First-principles data

Within r2SCAN+rVV10, the band of the up-and-down vibration of H bonded to three Ru (one mode per cell) at the reacting site before the step F* + H* → HF (earlier: HF dissociates at a bond to H) on pristine Ru(0001) slab (cell area 1.0 nm²) (remark: not checked against measurements) is found to have an infrared intensity I_⊥ (per cell, field perpendicular to the surface plane) of 0.3 km/mol.
Within r2SCAN+rVV10, the band of the symmetric N-C stretch of CH3 bonded to N (mixed with the rock of CH3 bonded to N; one mode per cell) at the reacting site after the step O-H* + Mo(NtBu)2(NMe2)2 → O-Mo(NtBu)2(NMe2)* + HNMe2 on OH-terminated α-cristobalite SiO2(101) with 4.9 single Si-OH groups per nm² (cell area 1.6 nm²) (remark: not checked against measurements; the product may have lower forms) is found to have an infrared intensity I_⊥ (per cell, field perpendicular to the surface plane) of 23 km/mol.
Within PBEsol, the band of the umbrella of SiH3 bonded to Si (one mode per cell) at the reacting site after the step Si2H6(g) → Si2H5* + H* (at neighbouring atoms of two dimers in one row (bare Ge and bare Ge)) on germanium (001) (clean, 2x1 reconstruction) (cell area 2.6 nm²) (remark: not checked against measurements; the product may have lower forms) is found to have an infrared intensity I_⊥ (per cell, field perpendicular to the surface plane) of 0.9 km/mol.
The band of the Si-Cl stretch of Cl bonded to Si (mixed with the motion of the slab's own bonds; one mode per cell) at the reacting site after the step MoO2Cl2 → MoO2Cl* + Cl* on p(2×2) buckled-dimer reconstruction of clean Si(100) (cell area 1.2 nm²) was studied in PBEsol (remark: not checked against measurements; the product may have lower forms), where its infrared intensity I_⊥ (per cell, field perpendicular to the surface plane) equals 12 km/mol.
Within PBEsol, the band of the symmetric C-H stretch of CH3 bonded to N (4 modes per cell) at the reacting site after the step N-H* + Hf(NMe2)4 → N-Hf(NMe2)3* + HNMe2 on (0001) face of beta-Si3N4 carrying 6.0 NH2 sites and 6.0 NH sites per nm² (cell area 1.5 nm²) (remark: not checked against measurements; the product may have lower forms; rough, from few k-points) is found to have an infrared intensity per cell, sum of the two in-plane polarizations of 580 km/mol.
The band of the O-H stretch of weakly hydrogen-bonded OH bonded to Sn (6 modes per cell) on hydroxylated rutile SnO2(110), with 4.7 terminal OH and 4.7 bridging OH per nm² (cell area 1.3 nm²) was studied in r2SCAN+rVV10 (remark: not checked against measurements), where its infrared intensity I_⊥ (per cell, field perpendicular to the surface plane) equals 63 km/mol.
Within rev-vdW-DF2, the band of the rock of NH2 bonded to Al (mixed with the wag of NH2 bonded to Al; bend of NH bonded to Al and Hf; the lower in wavenumber of 2 such; one mode per cell) at the reacting site after the step N-H* + Hf(NMe2)4 → N-Hf(NMe2)3* + HNMe2 on AlN(10-10) with all Al on-top sites singly occupied by NH2 and all N on-top sites by H (cell area 0.9 nm²) (remark: not checked against measurements; the product may have lower forms; less sure, as it couples to atoms that were held) is found to have an infrared intensity I_⊥ (per cell, field perpendicular to the surface plane) of 0.0 km/mol.
Within rev-vdW-DF2, the band of the Ti-F stretch of F bonded to Ti (mixed with the motion of the slab's own bonds; one mode per cell) on fluorinated rutile TiO2(110), with 5.2 terminal F and 5.2 bridging F per nm² (cell area 1.1 nm²) (remark: not checked against measurements; one of several forms of this termination) is found to have an infrared intensity I_⊥ (per cell, field perpendicular to the surface plane) of 330 km/mol.
Within r2SCAN+rVV10, the band of the C-C stretch of CH bonded to two C and Hf (mixed with the bend of CH bonded to two C and Hf; the 4th highest in wavenumber of 4 such; one mode per cell) at the reacting site after the step O-H* + Hf(MeCp)2Me(OMe) → O-Hf(MeCp)2(OMe)* + CH4 on hydroxylated α-Al2O3(0001) with a bridging OH density of 15.3 nm⁻² (cell area 1.4 nm²) (remark: not checked against measurements; the product may have lower forms) is found to have an infrared intensity I_⊥ (per cell, field perpendicular to the surface plane) of 0.1 km/mol.
Within PBEsol, the band of the O-H stretch of OH bonded to Hf (one mode per cell) at the reacting site before the step O-H* + WF6 → O-WF5* + HF on hydroxylated monoclinic HfO2(-111), with 2.3 terminal OH and 2.3 bridging OH per nm² (1.3 nm² cell) (remark: not checked against measurements) is found to have an infrared intensity I_⊥ (per cell, field perpendicular to the surface plane) of 11 km/mol.
The band of the scissor of NH2 bonded to Ga (6 modes per cell) on GaN(10-10) with all Ga on-top sites singly occupied by NH2 and all N on-top sites by H (cell area 1.0 nm²) was studied in r2SCAN+rVV10 (remark: not checked against measurements), where its infrared intensity I_⊥ (per cell, field perpendicular to the surface plane) equals 62 km/mol.